First-principles data

| formula | symmetry | system | method | result |
|---|---|---|---|---|
| triclinic Fe3TaSe5 | P-1 | - | r²SCAN+rVV10 | mass per unit volume 6.42 g/cc; formation energy ΔEcp relative to the most competing phases 36 meV atom⁻¹; cohesive energy (E_coh) 4.60 eV atom⁻¹; DOS at the Fermi level 0.12 per eV per atom |
| trigonal InMo6O6 | P-31m | - | r²SCAN | mass per unit volume 6.81 g/cc; cohesive energy (E_coh) 5.47 eV atom⁻¹; DOS at the Fermi level 0.187 per eV per atom |
| orthorhombic ZrV2O6 | Pnma | - | r²SCAN+U | mass per unit volume 5.17 g/cc; formation energy ΔEcp relative to the most competing phases 10 meV atom⁻¹ |
| Sc2Si3 | Pmmn | no spin | r²SCAN+rVV10 | mass per unit volume 3.38 g/cc; cohesive energy (E_coh) 5.23 eV atom⁻¹; DOS at the Fermi level 0.529 per eV per atom |
| orthorhombic BaVC | Pmm2 | - | r²SCAN | mass per unit volume 4.11 g/cc; formation energy ΔEcp relative to the most competing phases 76 meV atom⁻¹; cohesive energy (E_coh) 5.12 eV atom⁻¹; DOS at the Fermi level 0.40 per eV per atom |
| hexagonal W2N3 (ditungsten trinitride) | P-62m | - | r²SCAN | mass per unit volume 12.27 g/cc; cohesive energy (E_coh) 6.56 eV atom⁻¹; DOS at the Fermi level 0.118 per eV per atom |
| orthorhombic Y3InN4 | Cmmm | - | r²SCAN | mass per unit volume 6.40 g/cc; formation energy ΔEcp relative to the most competing phases 56 meV atom⁻¹; cohesive energy (E_coh) 5.68 eV atom⁻¹ |
| orthorhombic RuOs2O6 | Pnnm | - | r²SCAN | mass per unit volume 10.04 g/cc; formation energy ΔEcp relative to the most competing phases -1 meV atom⁻¹; cohesive energy (E_coh) 5.51 eV atom⁻¹; DOS at the Fermi level 0.33 per eV per atom |
| tetragonal WNF | I4_1/a | - | r²SCAN | mass per unit volume 9.74 g/cc; formation energy ΔEcp relative to the most competing phases 129 meV atom⁻¹; cohesive energy (E_coh) 5.86 eV atom⁻¹; DOS at the Fermi level 0.26 per eV per atom |
| MnFeIr | Imm2 | - | r²SCAN | mass per unit volume 12.37 g/cc; cohesive energy (E_coh) 5.23 eV atom⁻¹; DOS at the Fermi level 0.41 per eV per atom |
| Cu2Ge2O5 | R-3m | - | r²SCAN | mass per unit volume 5.08 g/cc; formation energy ΔEcp relative to the most competing phases 373 meV atom⁻¹; cohesive energy (E_coh) 4.32 eV atom⁻¹; DOS at the Fermi level 0.23 per eV per atom |
| monoclinic BiCuTiO4 | P2_1/c | - | r²SCAN+rVV10 | mass per unit volume 7.62 g/cc; formation energy ΔEcp relative to the most competing phases 51 meV atom⁻¹; cohesive energy (E_coh) 5.31 eV atom⁻¹ |